Formula; Space group; System; Theory; Remark; Result
Pd3NiSi8; Pm-3m; -; MS0; -; E_f -0.09 eV per atom
RaAgSF; P4/nmm; -; HSE06; -; theoretical minimum direct band gap 2.250 eV
TiW3; Pmm2; on the lattice of W3Mo; HSE06; doubtful; density of electronic states g(E) within roughly 0.2 eV on either side of the Fermi level 0.633 states/eV per atom
Rb2MnF4; I4/mmm; -; HSE06; doubtful: two programs disagree under PBEsol; theoretical band gap 4.86 eV